First-principles data

crystal, symmetry, case, functional, remark, result
amorphous Ga-Zn oxide (Ga:Zn = 1:1), -, "O atom (neighbours Ga at 1.90 Å (which has 4 O), Zn at 1.95 Å (5 O), Zn at 1.96 Å (4 O); 2.51 Å from the defect) at interstitial H (charge -1; as H on metal; nearest metals Zn at 1.6 Å, Ga at 1.8 Å, Zn at 2.4 Å, Ga at 3.0 Å and Zn at 3.1 Å)", HSE06 on r2SCAN geometries, such values missed their lab check; a learned potential made the glass; usually not the lowest form at this charge, ¹⁷O quadrupole coupling C_Q (eQV_zz/h) 4.45 MHz; quadrupole asymmetry parameter η 0.21
a-InGaZnO4 terminated by OH at an areal density of 6.9 nm⁻², -, "band of the Ga-O stretch of OH bonded to Ga (one mode per cell) at the reacting site before the step O-AlCl2* + H2O → O-AlCl(OH)* + HCl (earlier: AlCl3 monomer binds at O-H and loses Cl as HCl), cell area 1.2 nm²", GGA-PBEsol, "not checked against measurements; one small patch, and a learned potential made the glass; rough, from few k-points", in-plane IR intensity per cell (x + y) 220 km/mol
"hydroxylated monoclinic HfO2(001), with 7.6 bridging OH per nm², then modified (added HCl: 5.7 per nm²)", -, "recoil ejection of Cl from the surface, kick along the outward normal to the Cl atom, which has no covalent bonds to the surface and is outermost, 1.06 nm² cell at 0 K", PBEsol on r2SCAN geometries, "not checked against measurements; it's an ion on the surface but leaves neutral, so this includes moving an electron", vertical dissociation energy for removing a neutral chlorine atom at fixed geometry 5.63 eV
amorphous Si3N4 substrate covered with NH2 at 4.3 per nm² and NH at 4.3 per nm², -, "etch step (*N)2(*NH)Si(NH2) + HF(g) → (*N)(*NH)SiF(NH2) + *NH (HF breaking the Si-N back bond (to *N), with a neighbouring group of the surface as the proton's relay), at the silicon atom originally bound to nitrogen at 1.71, 1.71, 1.81 and 1.85 Å, with the 1.85 Å bond being cleaved, 1.16 nm² slab model", RPBE//r2SCAN+rVV10, "not checked against measurements; a proton is already shared or passed in the adsorbed state; one patch of a glass that a learned potential made; one site of one small amorphous model; the surface is metastable, as it has a lower form", ΔE_ads prior to reaction (< 0 when bound) -0.54 eV
"Ge(100)-(2×1) with two Cl atoms per dimer, one at each end", -, "O atom (in O4Ru; bonded to Ru) of reacted RuO4 (inserted into a surface bond), at a coverage of 0.78/nm²", r2SCAN on r2SCAN+rVV10 geometries, other products may be lower, ground-state q_Bader(O) -0.56 e
monoclinic (P21/c) Hf0.5Zr0.5O2 with Ta on 12.5% of cation sites and N on 6.25% of anion sites, -, "fully relaxed Hf14Zr14Ta4O60N4 supercell, one special quasi-random structure", DFT-LDA, not checked against measurements, relative energy with respect to the ferroelectric Pca2_1 phase -57.4 meV per formula unit
interstitial Ni in amorphous TiSi2O6, -, "charge state +3, averaged over the lowest-energy site in each cell", r2SCAN meta-GGA, a learned potential made the glass; charge or spin leaves the guest in some cells; an electronic state is unsure, Bader charge on the Ni atom 1.41 e; net spin moment 2 μB
ordered Hf0.5Zr0.5O2, Pc, "tungsten-yttrium pair (W_Hf–Y_Zr), polar orthorhombic phase, Hf and Zr in alternate (001) planes, charge +1, atom: W with 7 O at 1.84 to 2.24 Å, part of the defect", HSE06 ΔSCF on r2SCAN geometries, "such values missed their lab check, which had only other elements", W 4f core-level binding energy shift relative to substitutional W on the Hf site in charge state +2 -0.20 eV
rock salt AlN with Nd on 4.17% of the cation sites, -, "stress-free, one quasi-random Al46Nd2N48 cell", DFT-LDA, the same calculation in r2SCAN+rVV10 missed its lab check, total energy difference with respect to the wurtzite phase 287.1 meV per formula unit
the gas-phase ligand exchange WO2Cl2 + BBr3 → WO2BrCl + BBr2Cl, -, -, transition-state theory with Eckart tunneling on PBE0-D3(BJ)//ωB97X-D3(BJ), not checked against measurements, log10 of the bimolecular rate constant in cm³/(molecule·s) at 100 °C (high-pressure limit) -19.5; log10 of the bimolecular rate constant in cm³/(molecule·s) at 200 °C (high-pressure limit) -18.6; log10 of the bimolecular rate constant in cm³/(molecule·s) at 300 °C (high-pressure limit) -18.1; log10 of the bimolecular rate constant in cm³/(molecule·s) at 400 °C (high-pressure limit) -17.6
zinc-blende GaAs, F-43m, "platinum atom occupying a gallium lattice site, charge -2, spin 1/2, about Cs symmetry, nucleus: As with 4 Ga at 2.45 to 2.47 Å, 6.1 Å from the atom with the most spin, mean of 2 alike", r2SCAN on HSE06 geometries, the isotropic part lacks core polarization; in a test radical the isotropic part was over 25% off the all-electron value, "⁷⁵As isotropic hfcc 50.9 MHz; b(⁷⁵As) (anisotropic hf term, A∥ = a + 2b) 8.54 MHz"
C1 W2, P-31m, "nitrogen trapped by the tungsten vacancy, relative to the vacancy-free host, N adjacent to 5 W and 2 C, NH3 as N source and H2 as by-product, pure W as reservoir for the removed W", r2SCAN+rVV10 on rescaled r2SCAN geometries, not checked against measurements, heat of solution without zero-point correction 2.37 eV; zero-point-corrected dissolution energy (zero-point term from r²SCAN) 1.95 eV
wet chemical oxidation of the Zn-Se bond in ZnSe (cluster model Zn(OH)(H2O)2-SeH) by aqueous H2O2, -, "3 additional explicit water molecules, 1 M etchant, stepwise oxidation, alternative to the lowest pathway found", LC-ωPBE-D3(BJ)/SMD//B3LYP-D4, "this method missed its lab check; rough, as a constrained structure stands in for a saddle; the metal has fewer neighbors than in many solids, so may react far more easily than its film; the metal may hold too few waters; ωB97M-V's barriers on metals are below measured ones", Gibbs free energy barrier at 25 °C (largest rise from the reactants or any preceding minimum) 139.9 kJ mol⁻¹
single aluminum vacancy near the interface of fully strained Al0.25Ga0.75N on (0001)-oriented GaN, -, "6.1 Å deep in Al0.25Ga0.75N, from interface 2 (N-polar (000-1) GaN against Al0.25Ga0.75N), 4-fold N coordinated", HISS, one site in one model; a metastable level in HSE06; the defect moves or rebonds away from this site; the same calculation in HSE06 missed its lab check, thermodynamic charge-state transition energy (+3/+2) from the valence band top of GaN 1.55 eV
wet chemical oxidation of the Si-Ge bond in SiGe (cluster model SiH2(GeH3)-GeH3) by aqueous HOCl, -, "concerted oxidation with 3 additional explicit waters, etchant concentration 1 mol L⁻¹", r2SCAN-D4/SMD//B3LYP-D4, this method missed its lab check, "free energy of the pre-reaction complex with respect to the isolated reactants at 25 °C 26.0 kJ mol⁻¹; Gibbs energy of the transition state relative to the separated reactants (Si-O forms, Ge-O forms, Si-Ge breaks, O-Cl breaks and H transfer, 25 °C) 68.0 kJ/mol; ΔG of the product complex vs. separated reactants (25 °C) -337.7 kJ mol⁻¹"
wurtzite GaN, -, "phosphorus-hydrogen pair (P_N–H_i), N↑ − N↓ equivalent to 1 μB at q = 0 and 0 μB at q = -1, higher-lying local minimum at q = 0", DD-r2SCAN, one charge is never the lowest (negative U), configuration coordinate displacement ΔQ for the 0/-1 transition 1.90 amu^½ Å; maximum atomic displacement between charge states 0 and -1 0.21 Å
NiSi2, Fm-3m, "fluorite-type structure, in shear on (001) along [100], other stresses relaxed", RPBE, -, true (Cauchy) shear stress when sheared by 1.4% 0.96 GPa; true (Cauchy) shear stress when sheared by 3.5% 2.39 GPa; true (Cauchy) shear stress when sheared by 7% 4.42 GPa; true (Cauchy) shear stress when sheared by 10.5% 5.95 GPa; true (Cauchy) shear stress when sheared by 14% 7.36 GPa; true (Cauchy) shear stress when sheared by 17.5% 8.01 GPa
Ru1 Si1, Pm-3m, "ruthenium vacancy (V_Ru) diffusion, diffusion of the material's own atoms", r2SCAN meta-GGA, not checked against measurements; sensitive to the numerical settings; activation energies built on it missed their lab check, activation energy for migration in three dimensions 4.18 eV
monoclinic ZrO2, P2_1/c, "lanthanum-scandium pair (La_Zr–Sc_Zr), charge -1, spin 1/2, about C1 symmetry, nucleus: O with 3 Zr at 2.05 to 2.15 Å, 4.91 Å from the atom with the most spin", r2SCAN on HSE06 geometries, this charge is never the stable one, ¹⁷O quadrupole coupling constant -0.43 MHz; spin-up minus spin-down electron count in the atom's Voronoi cell 0.019 electrons
Zn2SnO4, P4122, C on Sn's site, r2SCAN meta-GGA, -, carbon Bader net charge at a total defect charge of 0 2.32 e
clean nickel (111) surface, -, "ordered monolayer of the thiol C6H6S (R-SH → RS* + ½ H2, R = phenyl), 2-molecule cell, 4.81 molecules/nm²", r2SCAN+rVV10 on rev-vdW-DF2 geometries, not checked against measurements; uncertain by about 0.2 μB, "FM slab spin moment difference, coated minus uncoated -0.6 μB per molecule"
p(2×2) asymmetric-dimer phase of clean Si0.5Ge0.5(100), -, "C atom (bonded to 3 H and C; one of 2 alike) of intact adsorbed iPrOH, at a coverage of 0.82/nm²", r2SCAN ΔSCF on r2SCAN+rVV10 geometries, one random arrangement of the alloy, "EB(C 1s) (adsorbate-free surface E_vac = 0, calibrated to one experimental line) 290.17 eV"
Al2O3 on (001)-oriented Si, -, O atom (bonded to 3 Al at 1.85 to 1.96 Å; 2.8 Å from the defect's centre; 6.0 Å into the amorphous Al2O3 from the interface) at an O vacancy (charge 0; 3.8 Å into the amorphous Al2O3 from the interface) in a stack, r2SCAN ΔSCF on HSE06 geometries, atoms' shifts narrowly missed their lab check; one small model of the interface; includes a wider rearrangement of the stack, O 1s core-level shift relative to the same atom in the defect-free structure 0.47 eV
the aqueous cleavage of the Si-O bond of Si(OH)3-OSi(OH)3 (a cluster model of SiO2) by HF, -, "4 further explicit waters, etchant at 1 mol/L, associative path", ωB97M-V/SMD//B3LYP-D4, this method missed its lab check, "free energy of the pre-reaction complex with respect to the isolated reactants at 25 °C 17.8 kJ mol⁻¹; G_rel of the 1st TS (forming Si–F bond, 25 °C, zero at separated reactants) 56.8 kJ mol⁻¹; Gibbs energy change from the separated reactants to the first intermediate (adduct) at 25 °C 25.9 kJ mol⁻¹; ΔG of TS2 vs. separated reactants (H transfer, 25 °C) 32.2 kJ mol⁻¹; relative Gibbs energy of the adduct INT2 (25 °C, separated reactants as zero) 32.0 kJ mol⁻¹; G(TS3, Si-O breaking) − ΣG(isolated reactants) at 25 °C 34.0 kJ mol⁻¹"